DFT results

When a (100)-oriented ZrHf4C5 surface (space group C2/m) (14.1 Å thick film) is calculated with DFT-r2SCAN (remark: doubtful: it includes the strain energy of another functional's geometry), the γ_surf is 4.3 J m⁻².
We ran PBE+D3 on the (010) surface of SiGe2N4 (space group P21/m) (7.6 Å film) (remark: doubtful: it includes the strain energy of another functional's geometry) and found that its γ_surf is 2.4 J m⁻².
We ran PET-OMat-S (machine-learned potential) on a (111)-oriented Cs2GeCl6 surface (space group Fm-3m) (5.9 Å thick film) and found that its γ_surf is 0.1 J m⁻².
We ran DFT-PBE on the (001) surface of rutile TiO2 (space group P42/mnm) (5.8 Å film) (remark: doubtful: it includes the strain energy of another functional's geometry) and found that its γ_surf is 0.9 J m⁻². In experiments on TiO2 (rutile, P42/mnm), the mean surface energy is 2.2 J/m² (anhydrous surface).
We ran DFT (LDA) on the (11-20) surface of L11 CuNi (space group R-3m) (8.7 Å film) and found that its γ_surf is 2.6 J m⁻².
We ran WC on the (110) surface of alpha-CsCl (space group Pm-3m) (11.5 Å film) (remark: doubtful: it includes the strain energy of another functional's geometry) and found that its γ_surf is 0.2 J m⁻².
When the (100) surface of MgSiO3 (space group C2/m) (20.7 Å film) is calculated with DFT-PBEsol, the γ_surf is 1.1 J m⁻².
We ran DFT-PBEsol on a (010)-oriented Nb2TiN3 surface (space group Cmcm) (22.9 Å thick film) and found that its γ_surf is 2.4 J m⁻².
We ran DFT-r2SCAN on the (10-10) surface of HfNbC2 (space group R-3m) (4.6 Å film) (remark: doubtful: it includes the strain energy of another functional's geometry) and found that its γ_surf is 4.0 J m⁻².
When a (110)-oriented CoCr surface (space group P4/mmm) (3.5 Å thick film) is calculated with MEAM (force field), the γ_surf is 1.9 J m⁻².
When a (110)-oriented B2 RuHf surface (space group Pm-3m) (13.6 Å thick film) is calculated with PET-OMat-S (machine-learned potential), the γ_surf is 2.2 J m⁻².
We ran PET-OMat-S (machine-learned potential) on a (10-10)-oriented Zr3CN2 surface (space group P-3m1) (11.4 Å thick film) and found that its γ_surf is 2.5 J m⁻².
When a (001)-oriented AgTi2 surface (space group I4/mmm) (17.8 Å thick film) is calculated with LDA (VWN) (remark: doubtful: it includes the strain energy of another functional's geometry), the γ_surf is 3.1 J m⁻².
We ran DFT-PBE on a (11-20)-oriented hexagonal VB2 surface (4.5 Å thick film) and found that its γ_surf is 3.3 J m⁻².
We ran PET-OMAD-S (machine-learned potential) on a (010)-oriented Ta3CN2 surface (space group Amm2) (9.2 Å thick film) and found that its γ_surf is 3.2 J m⁻².
We ran DFT-PBEsol on a (010)-oriented Co4SiGe surface (space group P2_1/m) (7.4 Å thick film) and found that its γ_surf is 2.4 J m⁻².
When the (001) surface of PdSbTe (space group P213) (6.6 Å film) is calculated with DFT (LDA) (remark: doubtful: it includes the strain energy of another functional's geometry), the γ_surf is 0.7 J m⁻².
We ran MACE-MPA-0 (machine-learned potential) on the (001) surface of TiAu2 (space group I4/mmm) (4.2 Å film) and found that its γ_surf is 1.1 J m⁻².
When a (001)-oriented NbYO4 surface (space group P2/c) (8.0 Å thick film) is calculated with DFT-PBE, the γ_surf is 0.8 J m⁻².
We ran DFT-PBE on a (010)-oriented ScCu surface (space group Cmcm) (9.9 Å thick film) (remark: doubtful: it includes the strain energy of another functional's geometry) and found that its γ_surf is 1.2 J m⁻².
When the (110) surface of β-HgS (space group F-43m) (14.6 Å film) is calculated with DFT-PBEsol, the γ_surf is 0.2 J m⁻².
When a (0001)-oriented alpha-Zr surface (15.4 Å thick film) is calculated with WC (remark: doubtful: it includes the strain energy of another functional's geometry), the γ_surf is 1.8 J m⁻². In the lab, Zr (α (hcp), P63/mmc) shows a mean surface energy of 1.9 J/m².
We ran DFT-PBEsol on a (110)-oriented ZnSe surface (15.9 Å thick film) and found that its γ_surf is 0.4 J m⁻². As measured, it has a surface energy of 0.6 J/m² ((110) face, fracture energy, fracture experiments).
When a (010)-oriented AlIn2PAs2 surface (space group Cm) (8.4 Å thick film) is calculated with DFT-PBE, the γ_surf is 0.5 J m⁻².